Simulation summary

r2SCAN-L gives MgScAu<sub>2</sub> (110) (#225) (14.0 Å film) a D(E) averaged from about 0.2 eV below to about 0.2 eV above E<sub>F</sub> of 0.589 states/eV per atom.
hybrid DFT (HSE06) gives antimony replacing nickel in Ni<sub>2</sub>Mn<sub>3</sub>O<sub>8</sub> (#12) (1 in 8) (remark: doubtful) a computed widest gap in the density of states around E<sub>F</sub> of 1.142 eV.
DFT (r2SCAN) predicts that a neutral P-on-Pt antisite in SrLaPt2P2 (P63/mmc) (36-atom cell) has a D(E) averaged from about 0.4 eV below to about 0.4 eV above E<sub>F</sub> of 0.308 states/eV per atom.
hybrid DFT (HSE06) predicts that RbGeVCl<sub>6</sub> (11-20) (#149) (13.0 Å film) has a largest atomic spin magnetic moment of 1.821 μB.
vdW-DF-C09 predicts that the (100) surface of Pd4AuIn (C2/m) (16.8 Å film) (remark: doubtful: it includes the strain energy of another functional's geometry) has a surface energy of 2.0 J/m².
BLYP predicts that ZrAuIn (110) (#216) (20.4 Å film) has an electron work function of 3.7 eV.
GAM gives niobium replacing nickel in L12 Ni<sub>3</sub>Ge (1 in 24) a D(E) averaged from about 0.4 eV below to about 0.4 eV above E<sub>F</sub> of 0.713 states/eV per atom.
DFT-PBEsol gives CaSr<sub>3</sub>Pd (#42) a volume per atom of 41 Å3/atom.
hybrid DFT (HSE06) gives niobium replacing vanadium (site 2 of 2) in V<sub>3</sub>Mo<sub>8</sub> (#12) (1 in 9) a D(E) averaged from about 0.4 eV below to about 0.4 eV above E<sub>F</sub> of 0.436 states/eV per atom.
DFT (r2SCAN) gives BaRu<sub>2</sub>O<sub>6</sub> (100) (#55) (9.0 Å film) a D(E) averaged from about 0.2 eV below to about 0.2 eV above E<sub>F</sub> of 0.504 states/eV per atom.
DFT-PBEsol gives yttrium replacing strontium (8-fold site) in SrHfO<sub>3</sub> (#63) (1 in 8) a computed widest gap in the density of states around E<sub>F</sub> of 3.955 eV and a computed HOMO-LUMO energy gap ΔE<sub>HL</sub> of 0.000 eV. In experiments on undoped SrHfO3 (cubic perovskite, Pm-3m), the band gap is 6.1 eV.
HISS gives SnGeSeTe (#6) a computed widest gap in the density of states around E<sub>F</sub> of 0.317 eV and a computed HOMO-LUMO energy gap ΔE<sub>HL</sub> of 0.317 eV.
hybrid DFT (HSE06) gives Se substituting for Ga (site 1 of 2) in hexagonal Ga2S3 (P61) (1 in 12) an energy of substitution of 3.8 eV.
DFT (r2SCAN) gives CoPTe (010) (#29) (17.4 Å film) a ⟨d<sub>NN</sub>⟩ of 2.336 Å, a height difference between the highest and lowest nuclei in the film of 16.15 Å and a separation of the closest pair of atoms of 2.194 Å.
DFT (LDA) gives a sheet of WMoSTe3 (P21/m) (1 layer) (remark: doubtful) an IP of 5.5 eV.
rVV10 gives PtTeSe4 (P-1) an incompressibility of 38 GPa.